At the DFT-LDA level, C7H5N3S6 (P-1) (remark: doubtful: it includes the strain energy of another functional's geometry) shows an energy of formation of 0.1 eV/atom.